First-principles data

formula; symmetry; theory; elastic stiffness coefficient c33 [GPa]; elastic stiffness coefficient c44 [GPa]; Poisson's ratio from the Hill-averaged bulk and shear moduli; polycrystalline longitudinal sound velocity [km s⁻¹]; polycrystalline transverse sound velocity [km s⁻¹]; Debye temperature from elastic constants [K]
SrNi₂Zn₃; P6/mmm; r2SCAN; 159.0; 48.88; 0.302; 4.603; 2.451; 321.0
AuCuIn₄; P4/mmm; PBEsol; 101.0; 33.90; 0.325; 3.426; 1.745; 208.1